{"formula": "ordered Mg0.5Hg0.5Te", "sg": "Pmn2_1", "xc": "r2SCAN+rVV10", "gap slope with pressure [meV/GPa]": 76.5, "calculated gap slope with log volume [eV]": -3.10, "calculated least direct gap slope with log volume [eV]": -3.22, "hydrostatic bulk modulus [GPa]": 40.6}
{"formula": "lithium iron nitride (Li6FeN4)", "sg": "P4_2/nmc", "xc": "r2SCAN", "net magnetic moment [μB per atom]": 0.00}
{"formula": "Nb2Ir2GaBi intermetallic", "sg": "I-42d", "xc": "r2SCAN", "gap slope with pressure [meV/GPa]": -1.4, "calculated gap slope with log volume [eV]": 0.24, "calculated least direct gap slope with log volume [eV]": 0.24, "hydrostatic bulk modulus [GPa]": 177}
{"formula": "lanthanum iridium gallium antimonide (La2Ir4Ga3Sb)", "sg": "P-4m2", "xc": "r2SCAN", "formation energy [eV per atom]": -0.80}
{"formula": "cubic perovskite cesium calcium fluoride", "xc": "r2SCAN", "distance to the next valence band [eV]": 0.00}
{"formula": "Sc2TaRh9 intermetallic", "sg": "P4/mmm", "xc": "r2SCAN", "states at the Fermi level per eV per atom of its element (Sc 3d)": 0.50, "states at the Fermi level per eV per atom of its element (Ta 5d)": 0.49, "states at the Fermi level per eV per atom of its element (Rh 4d)": 0.75}
{"formula": "Ni(IO3)2·4H2O", "sg": "P2_1/c", "xc": "r2SCAN+rVV10", "electron density of states mass [m_e]": 2.7, "effective density of conduction states at 300 K [per cm³]": 1.1e+20, "distance to the next conduction band of its spin [eV]": 0.00, "distance to the conduction bottom of the other spin [eV]": 0.21, "hole density of states mass [m_e]": 22, "effective density of valence states at 300 K [per cm³]": 2.5e+21}
{"formula": "scandium vanadium boride (Sc2VB6)", "sg": "P6/mmm", "xc": "r2SCAN", "log moment slope with log volume": 4.08, "hydrostatic bulk modulus [GPa]": 208}
{"formula": "lanthanum manganese tantalum nitride (La2MnTaN5)", "sg": "Cmc2_1", "xc": "r2SCAN", "calculated band gap [eV]": 0.00}
{"formula": "C13H13N3O6", "sg": "P-1", "xc": "r2SCAN+rVV10", "formation energy [eV per atom]": -0.22}
{"formula": "K2EuSiSe5", "sg": "P2_1/c", "xc": "r2SCAN+rVV10", "electrons per atom (filled shells, Se 4p)": 4.6, "band centre from the valence band top (filled shells, Se 4p) [eV]": -3.82}
{"formula": "YMg3Ga2 intermetallic", "sg": "Immm", "xc": "r2SCAN", "formation energy [eV per atom]": -0.34}
{"formula": "potassium silver sulfide (KAg3S2)", "sg": "Fd-3m", "xc": "r2SCAN", "mean Bader basin volume (K) [Å³]": 19.9, "mean Bader basin volume (Ag) [Å³]": 21.5, "mean Bader basin volume (S) [Å³]": 28.1}
{"formula": "MnSbSe2Br", "sg": "Pnma", "xc": "r2SCAN + spin-orbit coupling", "magnetic anisotropy constant [MJ/m³]": 0.10, "magnetic anisotropy energy [meV per magnetic atom]": 0.082}
{"formula": "strontium niobium vanadium oxide (Sr3NbV2O9)", "sg": "P2", "xc": "r2SCAN+U", "formation energy [eV per atom]": -3.10}
{"formula": "C14H13F2N3O2S", "sg": "P-1", "xc": "r2SCAN+rVV10", "electron density of states mass [m_e]": 4.3, "effective density of conduction states at 300 K [per cm³]": 2.2e+20, "distance to the next conduction band [eV]": 0.09, "hole mass [m_e]": 49, "hole density of states mass [m_e]": 15, "effective density of valence states at 300 K [per cm³]": 1.4e+21}
{"formula": "Rh2ZnIn intermetallic", "sg": "Fm-3m", "xc": "r2SCAN", "volume [Å³ per atom]": 14.9}
{"formula": "scandium magnesium oxide (Sc3MgO)", "sg": "Pmmm", "xc": "r2SCAN", "unscreened plasma energy of free electrons [eV]": 3.14, "least unscreened plasma energy over polarisations [eV]": 2.34, "lowest plasmon [eV]": 8.60, "plasmonic quality −ε1/ε2 at 633 nm": 0.33, "sunlight absorbed by an opaque piece [%]": 45, "daylight through a 10 nm film [%]": 34}
{"formula": "tin ruthenium sulfide (SnRuS)", "sg": "P2_1/c", "xc": "r2SCAN", "resistivity times mean free path along worst axis [×10⁻¹⁶ Ω m²]": 49.9}
{"formula": "Mo2NiPt", "sg": "Pmmn", "xc": "r2SCAN", "resistivity times mean free path along worst axis [×10⁻¹⁶ Ω m²]": 16.9}
{"formula": "Sc3RuSi3", "sg": "Pnma", "xc": "r2SCAN", "states at the Fermi level [per eV per atom]": 0.44}
{"formula": "MgAg6", "sg": "R-3m", "xc": "r2SCAN", "electrons per atom (filled shells, Ag 4d)": 9.9, "band centre from the Fermi level (filled shells, Ag 4d) [eV]": -4.89}
{"formula": "barium scandium oxide (BaSc2O4)", "sg": "Fd-3m", "xc": "r2SCAN", "elastic constant (C11) [GPa]": 152, "elastic constant (C12) [GPa]": 120, "elastic constant (C44) [GPa]": 52.8}
{"formula": "Y2CuGa2 intermetallic", "sg": "P4/mbm", "xc": "r2SCAN", "site moments (Y) [μB]": 0.04}